{"compound": "Mg3N2", "space_group": "P63/mmc", "system": "-2.25% biaxial strain in the (0001) plane", "method": "SevenNet-0 (machine-learned potential)", "total energy per atom referenced to zero strain [meV/atom]": 11.61, "average in-plane stress (tensile positive) [GPa]": -6.660}
{"compound": "rock-salt calcium monotelluride", "space_group": "No. 225", "system": "-2.4% equibiaxial strain in (001)", "method": "PET-OMat-S (machine-learned potential)", "total energy per atom referenced to zero strain [meV/atom]": 11.98, "average in-plane stress (tensile positive) [GPa]": -2.564}
{"compound": "SrRu2O6", "space_group": "No. 162", "system": "+0.8% equibiaxial strain in (10-10)", "method": "HISS", "remark": "doubtful: the cells may differ in a second way, such as a distortion that only some of them made, so their differences needn't come from the stated change", "total energy per atom referenced to zero strain [meV/atom]": -51.94, "average in-plane stress (tensile positive) [GPa]": -0.905}
{"compound": "Sc2Zr2FeRuCo2", "space_group": "I4mm", "system": "+2.4% biaxial strain in the (001) plane, other dimensions held", "method": "PET-OMat-S (machine-learned potential)", "total energy per atom referenced to zero strain [meV/atom]": 18.20, "average in-plane stress (tensile positive) [GPa]": 7.165}
{"compound": "KHI2", "space_group": "No. 140", "system": "+3% equibiaxial strain in (001)", "method": "r2SCAN meta-GGA", "total energy per atom referenced to zero strain [meV/atom]": 5.511, "average in-plane stress (tensile positive) [GPa]": 0.802}
{"compound": "wolframite-type indium orthovanadate", "system": "+3% equibiaxial strain in (001)", "method": "DFT (PBEsol)", "total energy per atom referenced to zero strain [meV/atom]": 15.21, "average in-plane stress (tensile positive) [GPa]": 6.994}
{"compound": "SrTiSi2O7", "space_group": "Cmcm", "system": "+1.5% uniaxial strain along [001]", "method": "r²SCAN+D3(BJ)-ATM", "total energy per atom referenced to zero strain [meV/atom]": 2.274, "σ (uniaxial, tension positive) [GPa]": 3.935}
{"compound": "matlockite-type BaFCl", "system": "sheared by +2.4% between the [001] and [110] axes", "method": "PET-MAD-S 1.6 (machine-learned potential)", "total energy per atom referenced to zero strain [meV/atom]": 0.872, "shear stress τ [GPa]": 0.481}
{"compound": "Cs3TaS2Se2", "space_group": "Fmm2", "system": "+2% biaxial strain in the (001) plane, other dimensions held", "method": "DFT (PBEsol)", "total energy per atom referenced to zero strain [meV/atom]": 3.599, "average in-plane stress (tensile positive) [GPa]": 0.725}
{"compound": "ZnPbSn2P3Sb", "space_group": "P1", "system": "-0.5% biaxial strain in the (100) plane", "method": "GAM", "total energy per atom referenced to zero strain [meV/atom]": 0.253, "average in-plane stress (tensile positive) [GPa]": -0.251}
{"compound": "hexagonal diamond elemental silicon", "system": "+0.75% equibiaxial strain in (0001)", "method": "EDIP (force field)", "total energy per atom referenced to zero strain [meV/atom]": 1.553, "average in-plane stress (tensile positive) [GPa]": 1.643}
{"compound": "Cu6SnWSe4S4", "space_group": "No. 44", "system": "+1.6% equibiaxial strain in (010)", "method": "r²SCAN+SOC", "total energy per atom referenced to zero strain [meV/atom]": 3.288, "average in-plane stress (tensile positive) [GPa]": 1.546}
{"compound": "Na2CuAs", "space_group": "No. 63", "system": "+2% strain along the [001] axis, no transverse cell relaxation", "method": "SevenNet-l3i5 (machine-learned potential)", "total energy per atom referenced to zero strain [meV/atom]": 1.256, "σ (uniaxial, tension positive) [GPa]": 0.912}
{"compound": "CuIn2AsSe2", "space_group": "No. 119", "system": "+3% equibiaxial strain in (001)", "method": "PBEsol+SOC", "total energy per atom referenced to zero strain [meV/atom]": 8.834, "average in-plane stress (tensile positive) [GPa]": 1.820}
{"compound": "Ga2TaAsO8", "space_group": "No. 65", "system": "-3.6% (010) biaxial strain, out-of-plane dimension fixed", "method": "DFT-LDA", "total energy per atom referenced to zero strain [meV/atom]": 65.08, "average in-plane stress (tensile positive) [GPa]": -30.69}
{"compound": "Y3LuB4", "space_group": "No. 8", "system": "-0.8% equibiaxial strain in (001)", "method": "MACE-MPA-0 (machine-learned potential)", "total energy per atom referenced to zero strain [meV/atom]": 1.532, "average in-plane stress (tensile positive) [GPa]": -1.677}
{"compound": "zinc monoxide", "system": "-0.8% equibiaxial strain in (10-10)", "method": "AM05", "total energy per atom referenced to zero strain [meV/atom]": 0.966, "average in-plane stress (tensile positive) [GPa]": -1.697}
{"compound": "In2Al2P3Sb", "space_group": "No. 160", "system": "+2% equibiaxial strain in (11-20)", "method": "DFT (PBEsol)", "total energy per atom referenced to zero strain [meV/atom]": 8.097, "average in-plane stress (tensile positive) [GPa]": 2.561}
{"compound": "In5P3AsSb", "space_group": "Cm", "system": "+1.5% biaxial strain in the (001) plane", "method": "GFN1-xTB (tight binding)", "total energy per atom referenced to zero strain [meV/atom]": 2.704, "average in-plane stress (tensile positive) [GPa]": 1.044}
{"compound": "HfTi2S6", "space_group": "No. 162", "system": "-1.5% (0001) biaxial strain, out-of-plane dimension fixed", "method": "r²SCAN+D3(BJ)", "total energy per atom referenced to zero strain [meV/atom]": 5.463, "average in-plane stress (tensile positive) [GPa]": -2.984}
{"compound": "Co2SbAsS2", "space_group": "No. 4", "system": "+3% strain along the [001] axis, no transverse cell relaxation", "method": "DFT (PBEsol)", "total energy per atom referenced to zero strain [meV/atom]": 12.60, "σ (uniaxial, tension positive) [GPa]": 8.661}
{"compound": "Cu2In", "space_group": "No. 63", "system": "+1% equibiaxial strain in (001)", "method": "CHGNet 0.3.0 (machine-learned potential)", "total energy per atom referenced to zero strain [meV/atom]": 0.641, "average in-plane stress (tensile positive) [GPa]": 0.651}
{"compound": "AuPS2", "space_group": "No. 6", "system": "+2% equibiaxial strain in (100)", "method": "rVV10", "total energy per atom referenced to zero strain [meV/atom]": 6.086, "average in-plane stress (tensile positive) [GPa]": 2.087}
{"compound": "SnGe3Si6", "space_group": "No. 119", "system": "uniaxial [110] strain of -3%", "method": "optB88-vdW", "total energy per atom referenced to zero strain [meV/atom]": 6.209, "σ (uniaxial, tension positive) [GPa]": -2.801}
{"compound": "GaBr2I", "space_group": "No. 194", "system": "-0.5% equibiaxial strain in (11-20)", "method": "DFT-LDA", "remark": "doubtful: it relaxed to a cell whose proportions differ from the given one's by over 8%", "total energy per atom referenced to zero strain [meV/atom]": 0.169, "average in-plane stress (tensile positive) [GPa]": -0.143}
{"compound": "LaYMo2N6", "space_group": "No. 38", "system": "-0.75% equibiaxial strain in (010)", "method": "r2SCAN meta-GGA", "total energy per atom referenced to zero strain [meV/atom]": 1.121, "average in-plane stress (tensile positive) [GPa]": -1.664}
{"compound": "ZrRuRhGa", "space_group": "F-43m", "system": "+1.12% shear strain between [110] and [001]", "method": "SevenNet-l3i5 (machine-learned potential)", "total energy per atom referenced to zero strain [meV/atom]": 0.314, "shear stress τ [GPa]": 0.565}
{"compound": "LiCuGa2Se2S2", "space_group": "C2", "system": "-2.4% biaxial strain in the (010) plane", "method": "r2SCAN meta-GGA", "total energy per atom referenced to zero strain [meV/atom]": 5.714, "average in-plane stress (tensile positive) [GPa]": -1.903}
{"compound": "SrY2F8", "space_group": "No. 12", "system": "uniaxial [001] strain of -1%", "method": "DFT (PBEsol)", "total energy per atom referenced to zero strain [meV/atom]": 0.559, "σ (uniaxial, tension positive) [GPa]": -1.381}
{"compound": "CaHgO2", "space_group": "No. 166", "system": "uniaxial [11-20] strain of +3%", "method": "DFT (PBEsol)", "total energy per atom referenced to zero strain [meV/atom]": 3.345, "σ (uniaxial, tension positive) [GPa]": 2.125}
{"compound": "TiIrCoGe", "space_group": "No. 119", "system": "uniaxial [001] strain of -1%", "method": "DFT (PBEsol)", "total energy per atom referenced to zero strain [meV/atom]": 1.072, "σ (uniaxial, tension positive) [GPa]": -2.632}
{"compound": "Cs2CdS2", "space_group": "No. 72", "system": "+1.6% equibiaxial strain in (010)", "method": "DFT-LDA", "total energy per atom referenced to zero strain [meV/atom]": 2.438, "average in-plane stress (tensile positive) [GPa]": 0.738}